First-principles data

AlZr in No. 63, point defect V_Zr | RPBE (remark: the same calculation in r2SCAN missed its lab check on diffusion in compounds; its lowest form is Al vacancy plus Al on Zr's site) | c-axis migration barrier: 1.55 eV | c-axis diffusion activation energy Q, E_f + Em, stoichiometric composition at 300 °C: 4.19 eV | diffusion barrier along [001] with the lowest metastable state along the pathway as the energy zero: 1.42 eV
Ru vacancy defect on the Os2Al3-type Ru2Al3(112) surface terminated by both Al and Ru atoms, bulk-terminated, minimum-surface-energy termination | r2SCAN meta-GGA (remark: this method missed its lab check on pure metals' adatoms; a lower path may exist; uses lower magnetic states in which it wasn't relaxed; this ideal face wouldn't be stable in equilibrium) | Em (⊥ [-110]): 3.81 eV
vanadium nitride in No. 187, ruthenium diffusion by exchange with a vacancy, occupying the V lattice site, associated with a missing V atom | optB86b-vdW on r²SCAN geometries (remark: not checked against measurements; activation energies built on it missed their lab check) | Em along [001]: 2.92 eV | Em (3D), upper bound: 3.41 eV | highest saddle-point energy for solute jumps, relative to the most stable solute–vacancy pair: 1.40 eV
zinc-blende GaP in F-43m, Cu migration by the interstitial mechanism, path: the lowest for long-range travel, charge +1 | r2SCAN meta-GGA (remark: not checked against measurements) | migration barrier: 0.48 eV | pressure derivative of the migration barrier, dE_m/dP: -0.5 Å³ | strain derivative of the migration barrier for biaxial strain in the (001) plane (tensile positive): 3 meV/% | (∂Em/∂ε)_min over orientations, uniaxial stress along [110], tension positive: -3 meV/% | upper limit over orientations of the slope of hopping barrier versus tensile strain, uniaxial loading along [110]: 7 meV/%
wurtzite ZnO in P63mc, Ga migration by the vacancy mechanism, path: the lowest for long-range travel within one plane, on Zn's site, paired with a vacancy of Zn, charge -1 | DFT (PBEsol) (remark: not checked against measurements) | migration barrier: 1.38 eV
the Ir vacancy on fcc Ir(111), in a larger cell of 150 sites, ideal cut | r2SCAN meta-GGA (remark: this method missed its lab check on pure metals' adatoms) | migration barrier: 2.05 eV
rock-salt TiC in Fm-3m, N migration by the interstitial mechanism, path: the lowest for long-range travel | r2SCAN meta-GGA (remark: not checked against measurements) | migration barrier: 2.92 eV
Mo2C in Pbcn, Mo migration by the vacancy mechanism, self-diffusion, axes a < c < b | optB86b-vdW on r²SCAN geometries (remark: not checked against measurements; activation energies built on it missed their lab check) | activation energy for migration within the (010) plane: 2.49 eV | Em (3D), upper bound: 2.57 eV
m-zirconia, vacancy-mediated carbon diffusion on the oxygen sublattice, path: the lowest for long-range travel along one line, charge 0 | r2SCAN meta-GGA (remark: not checked against measurements) | migration barrier: 2.61 eV | pressure derivative of the migration barrier, dE_m/dP: 14.9 Å³ | strain derivative of the migration barrier for biaxial strain in the (001) plane (tensile positive): 82 meV/% | dE_m/dε (uniaxial stress ∥ [100], tensile ε > 0): -211 meV/%
zinc-blende aluminum arsenide in No. 216, diffusion of interstitial oxygen, path: the lowest for long-range travel, charge -2 | DFT (PBEsol) (remark: not checked against measurements) | migration barrier: 2.15 eV
vacant V site on the Si–V-terminated (11-20) surface of VSi2 in the C40 structure, bulk-terminated, minimum-surface-energy termination | DFT (PBEsol) (remark: the same calculation in r2SCAN missed its lab check on pure metals' adatoms; a lower form of the defect may exist; may include the magnetism of the slab's underside; uses lower magnetic states in which it wasn't relaxed; this ideal face wouldn't be stable in equilibrium) | Em (⊥ [001]): 2.33 eV | activation energy for diffusion perpendicular to [001] (formation + migration), stoichiometric crystal at 300 °C: 2.54 eV
molybdenum disilicide in No. 139, silver diffusion by exchange with a vacancy, occupying the Mo lattice site, associated with a missing Mo atom | RPBE on r²SCAN geometries (remark: not checked against measurements; an upper bound; activation energies built on it missed their lab check) | activation energy for migration within the (001) plane: 5.98 eV | Em (3D), upper bound: 7.08 eV
carbon in No. 227, diffusion of interstitial manganese, path: the lowest for long-range travel, charge 0 | DFT (PBEsol) (remark: a change of spin could lower the barrier) | migration barrier: 2.20 eV
diffusion of the Al self-interstitial along the Σ5 (310)[001] symmetric tilt grain boundary in L12 Al3Sc | r2SCAN meta-GGA (remark: not checked against measurements) | activation energy for migration along [001]: 0.02 eV
trimolybdenum silicide in No. 223, point defect V_Mo | RPBE (remark: the same calculation in r2SCAN missed its lab check on diffusion in compounds) | migration barrier: 1.27 eV | diffusion activation energy Q, E_f + Em, stoichiometric composition at 300 °C: 3.11 eV
diffusion of the pair of substitutional Ge and a vacancy on Si sites along the Σ5 (310)[001] symmetric tilt grain boundary in diamond-cubic Si, q = 0 e | DFT (PBEsol) (remark: not checked against measurements; not relaxed in its magnetic state) | activation energy for migration along [001]: 2.15 eV | lowest-direction migration energy relative to bulk: 1.62 eV | migration barrier in the easiest direction minus the bulk's, plus the segregation energy: 0.24 eV
molybdenum mononitride in No. 62, ruthenium diffusion by exchange with a vacancy, substituting for Mo, with an Mo vacancy partner, cell setting b < c < a | RPBE on r²SCAN geometries (remark: not checked against measurements; the perfect host can distort, which makes this less sure; a lower path may be missing; activation energies built on it missed their lab check) | Em along [010]: 2.66 eV | upper bound on the migration barrier within the (100) plane: 2.81 eV | Em (3D), upper bound: 2.89 eV | highest saddle-point energy for solute jumps, relative to the most stable solute–vacancy pair: 2.38 eV
iridium self-interstitial diffusion along a symmetrical Σ5 (310)/[001] tilt boundary in CsCl-structured IrAl | RPBE (remark: not checked against measurements; a path might leave an antisite behind; may depend on the cell's width) | activation energy for migration along [1-30]: 4.16 eV | lowest-direction migration energy relative to bulk: 1.52 eV | migration barrier in the easiest direction minus the bulk's, plus the segregation energy: -5.36 eV
aluminum self-interstitial diffusion along a symmetrical Σ5 (310)/[001] tilt boundary in CsCl-structured RhAl | RPBE (remark: not checked against measurements; may depend on the cell's width) | activation energy for migration along [1-30]: 2.92 eV | lowest-direction migration energy relative to bulk: 0.97 eV | migration barrier in the easiest direction minus the bulk's, plus the segregation energy: -5.81 eV
AlSc in No. 221, point defect V_Sc | RPBE (remark: the same calculation in r2SCAN missed its lab check on diffusion in compounds) | migration barrier: 1.32 eV | diffusion activation energy Q, E_f + Em, stoichiometric composition at 300 °C: 1.95 eV
alpha-Al2O3 in R-3c, H migration by the interstitial mechanism, path: the lowest for long-range travel, charge -1 | r2SCAN meta-GGA (remark: not checked against measurements) | migration barrier: 1.44 eV | pressure derivative of the migration barrier, dE_m/dP: 2.2 Å³ | strain derivative of the migration barrier for biaxial strain in the (001) plane (tensile positive): 13 meV/% | (∂Em/∂ε)_min over orientations, uniaxial stress along [100], tension positive: -114 meV/% | upper limit over orientations of the slope of hopping barrier versus tensile strain, uniaxial loading along [100]: 64 meV/%
diffusion of the pair of substitutional S and a vacancy on Ni sites in bulk CsCl-type NiAl | RPBE (remark: not checked against measurements) | migration energy: 2.48 eV
rutile germanium dioxide, diffusion of interstitial chlorine, path: the lowest for long-range travel along one line, charge +1 | DFT (PBEsol) (remark: not checked against measurements) | migration barrier: 0.50 eV
the Ru adatom on hcp Ru(0001), in a larger cell of 150 sites, ideal cut | DFT (PBEsol) (remark: the same calculation in r2SCAN missed its lab check) | migration barrier: 0.70 eV